| Crystal | Space group | Case | Method | Remark | Result |
|---|---|---|---|---|---|
| Sr3V2O8 | R-3m | Zn substituting for V, 1 in 4 | r2SCAN+rVV10 | doubtful: the cell's symmetry or starting geometry may have kept it from a lower structure | computed gap between filled and empty levels 0.000 eV |
| ordered Cs0.75Rb0.25BrF | Amm2, no. 38 | - | DD-RSH-CAM+SOC | - | computed band gap 5.98 eV |
| Co8N | Fm-3m, no. 225 | (111) slab, film 16.4 angstroms in thickness | GGA-PBEsol | - | computed band gap 0.00 eV |
| Hf5TiC3N3 | P3m1, no. 156 | - | mBEEF | - | density of states within about 0.4 eV of the Fermi level 0.242 states/eV per atom |
| K2TlAgH4 | Imm2, no. 44 | - | HSE | - | density 4.350 g/cm³; mean distance to the nearest neighbour 2.126 Å; lattice constant a 5.843 Å; lattice constant b 8.453 Å; lattice constant c 6.098 Å; mean distance from Tl to its 3 nearest neighbours 2.238 Å |
| cubic BaZrO3 | Pm-3m | Cr substituting for Zr, 1 in 8 | r2SCAN-L | - | net spin moment of the cell 2 μB; largest spin moment on one atom 2.017 μB |
| Fe2Pt2Ni3 | I4/mmm, no. 139 | - | BEEF-vdW | doubtful: it includes the strain energy of another functional's geometry | energy of formation -0.03 eV per atom |
| Au7Bi | Fm-3m, no. 225 | H(i)[0] center, supercell size: 32 atoms, chemical potential limit: Au-rich | MS-B86bl | doubtful: it includes the strain energy of another functional's geometry | defect formation energy 0.77 eV |
| Pt2Pd2Sn | C2/m, no. 12 | (100) slab, film 9.4 angstroms in thickness | rev-vdW-DF2 | - | density of states within about 0.2 eV of the Fermi level 0.742 states/eV per atom |
| NbIr | - | (101)-oriented film, thickness: approx. 9 Å | vdW-DF2 | - | work function 4.34 eV |
| La2RhSi3 | P6/mmm, no. 191 | Ga(Si) center, sublattice concentration 1/12 | GGA-PBEsol | - | density of states within about 0.4 eV of the Fermi level 0.493 states/eV per atom |
| Hf5C4N | I4/m, no. 87 | (100) slab, film 10.9 angstroms in thickness | HSE | doubtful | work function 3.40 eV |